{"compound": "RhBF6", "space_group": "P-1", "method": "r2SCAN", "E_form [eV/atom]": -2.4}